Simulation summary

Zn4Sn2SiGeO12 (space group R3) | DFT-PBE | bulk modulus: 188 GPa
Sc2AlBP4 (space group Cm) | PET-OMat-S (machine-learned potential) | bulk modulus: 75 GPa
Ga2AlInO6 (space group R3) | MACE-MPA-0 (machine-learned potential) | bulk modulus: 184 GPa
ordered Zr0.2Ti0.8N (space group Immm) | MACE-MPA-0 (machine-learned potential) | bulk modulus: 246 GPa